Calculated properties

At the r2SCAN+rVV10 level, a shorted FeCAP made of (001)-oriented Pca21 Hf$_{0.5}$Zr$_{0.5}$O$_2$ and (111)-oriented, titanium-terminated TiN electrodes (8 cation planes thick, ordered alloy, rock-salt TiN strained to fit the film, abrupt single-domain model, polarization counted from cubic fluorite, with W in place of all the outermost cations and 1 O added for each outermost cation at its top interface, polarized toward the top interface, planes counted from the interface that the polarization points away from) (remark: not checked against measurements) shows an out-of-plane polar cation–anion displacement in cation layer 8 of 0.05 angstrom.